| formula | case | functional | remark | net spin on all the C atoms [electrons] | net spin on all the F atoms [electrons] | net spin on all the Si atoms [electrons] |
|---|---|---|---|---|---|---|
| 4H-silicon carbide | complex formed by a F interstitial and F incorporated on the C sublattice, 4H host, S = 1/2 center on the quasi-cubic carbon lattice site, net charge +1, near-C1 geometry | r²SCAN on HSE06 geometries | probably depends on the cell's size | 0.20 | 0.06 | 0.74 |